V3CsO8 (#11)
functional: r2SCAN+rVV10
maximum directional lattice thermal conductivity at 300 K from the Boltzmann transport equation with r2SCAN: 2.65 W/m-K

ZnCd2Hg2Se5 (#5), temperature: 300
functional: r2SCAN+rVV10
maximum directional lattice thermal conductivity at 300 K from the Boltzmann transport equation with r2SCAN: 0.73 W/m-K
average lattice thermal conductivity κL at 300 K without isotope scattering (Boltzmann transport equation, r2SCAN): 0.66 W/m-K
four-phonon contribution to the total scattering rate of heat-carrying phonons at 300 K (BTE, r2SCAN): 33.2 %
phonon mean free path at which the normalized cumulative κL reaches 0.5 (BTE with r2SCAN, T = 300 K): 18.0 nm
phononic thermal conductivity κph parallel to the crystallographic a axis at 300 K from the BTE at the r2SCAN level: 0.64 W/m-K
lattice contribution to the thermal conductivity along b at 300 K (Boltzmann transport, r2SCAN meta-GGA): 0.66 W/m-K

BeZnGe2N4 (#82)
functional: r2SCAN meta-GGA
maximum directional lattice thermal conductivity at 300 K from the Boltzmann transport equation with r2SCAN: 57.80 W/m-K

Cu2SrGeSe4 (#40)
functional: r2SCAN meta-GGA
maximum directional lattice thermal conductivity at 300 K from the Boltzmann transport equation with r2SCAN: 1.49 W/m-K
average lattice thermal conductivity κL at 300 K without isotope scattering (Boltzmann transport equation, r2SCAN): 1.32 W/m-K
four-phonon contribution to the total scattering rate of heat-carrying phonons at 300 K (BTE, r2SCAN): 6.8 %
phonon mean free path at which the normalized cumulative κL reaches 0.5 (BTE with r2SCAN, T = 300 K): 30.8 nm
phononic thermal conductivity κph parallel to the crystallographic a axis at 300 K from the BTE at the r2SCAN level: 1.44 W/m-K
lattice contribution to the thermal conductivity along b at 300 K (Boltzmann transport, r2SCAN meta-GGA): 1.00 W/m-K

Nb2Se9 (P-1)
functional: r2SCAN+rVV10
maximum directional lattice thermal conductivity at 300 K from the Boltzmann transport equation with r2SCAN: 2.91 W/m-K

chalcopyrite AlCuSe2, temperature: 300, grain: 1
functional: r2SCAN meta-GGA
maximum directional lattice thermal conductivity at 300 K from the Boltzmann transport equation with r2SCAN: 6.13 W/m-K
average lattice thermal conductivity κL at 300 K without isotope scattering (Boltzmann transport equation, r2SCAN): 5.81 W/m-K
four-phonon contribution to the total scattering rate of heat-carrying phonons at 300 K (BTE, r2SCAN): 14.1 %
phonon mean free path at which the normalized cumulative κL reaches 0.5 (BTE with r2SCAN, T = 300 K): 147.3 nm
phononic thermal conductivity κph parallel to the crystallographic a axis at 300 K from the BTE at the r2SCAN level: 5.58 W/m-K
lattice contribution to the thermal conductivity along b at 300 K (Boltzmann transport, r2SCAN meta-GGA): 5.58 W/m-K

MgZn4S5 (I-4), temperature: 300, grain: 20
functional: r2SCAN meta-GGA
maximum directional lattice thermal conductivity at 300 K from the Boltzmann transport equation with r2SCAN: 20.77 W/m-K
average lattice thermal conductivity κL at 300 K without isotope scattering (Boltzmann transport equation, r2SCAN): 21.20 W/m-K
four-phonon contribution to the total scattering rate of heat-carrying phonons at 300 K (BTE, r2SCAN): 11.6 %
phonon mean free path at which the normalized cumulative κL reaches 0.5 (BTE with r2SCAN, T = 300 K): 315.6 nm
phononic thermal conductivity κph parallel to the crystallographic a axis at 300 K from the BTE at the r2SCAN level: 20.77 W/m-K
lattice contribution to the thermal conductivity along b at 300 K (Boltzmann transport, r2SCAN meta-GGA): 20.77 W/m-K

wurtzstannite HgCu2GeS4, temperature: 300
functional: r2SCAN meta-GGA
maximum directional lattice thermal conductivity at 300 K from the Boltzmann transport equation with r2SCAN: 1.95 W/m-K
average lattice thermal conductivity κL at 300 K without isotope scattering (Boltzmann transport equation, r2SCAN): 1.67 W/m-K
four-phonon contribution to the total scattering rate of heat-carrying phonons at 300 K (BTE, r2SCAN): 21.0 %
phonon mean free path at which the normalized cumulative κL reaches 0.5 (BTE with r2SCAN, T = 300 K): 99.5 nm
phononic thermal conductivity κph parallel to the crystallographic a axis at 300 K from the BTE at the r2SCAN level: 1.95 W/m-K
lattice contribution to the thermal conductivity along b at 300 K (Boltzmann transport, r2SCAN meta-GGA): 1.54 W/m-K